First-principles data

Compound & Functional & Interfacial work of separation [J/m2] & Minimum interfacial distance [Å] & Contact potential across the interface [eV] \\
\hline
LaRh$_{2}$(111) [Fd$\bar{3}$m] grown on TiSi$_{2}$(001) [Fddd] & r²SCAN+rVV10 & 3.19 & 2.34 & -0.613 \\
Pm(0001) [P6$_{3}$/mmc] grown on NiMnSb(111) [F$\bar{4}$3m] & r²SCAN+rVV10 & 2.79 & 2.88 & -0.425 \\